Simulation summary

r²SCAN+D4 run on NH4SF3 (P1) finished: D_calc = 1.84 g/cm^3, energy above the convex hull of competing phases = 201 meV per atom
r²SCAN+rVV10 run on PbBiTh₄N₄ (Cmme) finished: D_calc = 9.98 g/cm^3, energy above the convex hull of competing phases = -5 meV per atom, crystal binding energy relative to isolated atoms = 6.69 eV/atom, DOS(E_F) = 0.37 per eV per atom
r2SCAN run on Na₂HfF₆ (P6̄2m) finished: D_calc = 5.63 g/cm^3, energy above the convex hull of competing phases = 19 meV per atom, crystal binding energy relative to isolated atoms = 5.17 eV/atom
PBEsol run on Cu₂MgO₄ (Fd3̄m) finished: D_calc = 4.99 g/cm^3
r2SCAN run on Na₁₄Bi₅ (I4̄) finished: D_calc = 4.08 g/cm^3, energy above the convex hull of competing phases = 22 meV per atom, crystal binding energy relative to isolated atoms = 1.88 eV/atom, DOS(E_F) = 0.50 per eV per atom
r2SCAN run on ScHf2B5C (Amm2) finished: D_calc = 8.99 g/cm^3, crystal binding energy relative to isolated atoms = 7.03 eV/atom, DOS(E_F) = 0.094 per eV per atom
r2SCAN run on CuFe2O4 (P4122) finished: D_calc = 5.44 g/cm^3, energy above the convex hull of competing phases = 32 meV per atom, crystal binding energy relative to isolated atoms = 4.91 eV/atom; vs observed: CuFe2O4 (phase not stated): density 5.42 g/cm³ (X-ray density)
PBE run on K₂TaWO₆ (Fm3̄m) finished: D_calc = 7.04 g/cm^3, energy above the convex hull of competing phases = 30 meV per atom, crystal binding energy relative to isolated atoms = 6.08 eV/atom, DOS(E_F) = 0.17 per eV per atom
r2SCAN run on CsK2Cu3P2 (R-3m) finished: D_calc = 3.92 g/cm^3, energy above the convex hull of competing phases = -19 meV per atom, crystal binding energy relative to isolated atoms = 3.03 eV/atom
PBE run on LaGaN₂ (P2₁/c) finished: D_calc = 6.31 g/cm^3, energy above the convex hull of competing phases = 62 meV per atom, crystal binding energy relative to isolated atoms = 5.17 eV/atom
r²SCAN+U run on LiV₂F₆ (P3̄1c) finished: D_calc = 3.75 g/cm^3, energy above the convex hull of competing phases = 10 meV per atom
r²SCAN+D4 run on LaTaON₂ (Ima2) finished: D_calc = 9.12 g/cm^3, energy above the convex hull of competing phases = 14 meV per atom
r2SCAN run on Na₂Mn(SO₄)F₂ (C222₁) finished: D_calc = 3.25 g/cm^3, energy above the convex hull of competing phases = 43 meV per atom, crystal binding energy relative to isolated atoms = 4.35 eV/atom
r²SCAN+rVV10 run on MnInO₃ (Pnma) finished: D_calc = 6.79 g/cm^3, energy above the convex hull of competing phases = 51 meV per atom, crystal binding energy relative to isolated atoms = 4.91 eV/atom, DOS(E_F) = 0.13 per eV per atom
r2SCAN run on MgMn3Sb2 (P4/nmm) finished: D_calc = 6.02 g/cm^3, energy above the convex hull of competing phases = 22 meV per atom, crystal binding energy relative to isolated atoms = 2.98 eV/atom, DOS(E_F) = 0.31 per eV per atom
r2SCAN run on PNH₂Br₃ (P1) finished: D_calc = 2.90 g/cm^3, energy above the convex hull of competing phases = 195 meV per atom, crystal binding energy relative to isolated atoms = 2.70 eV/atom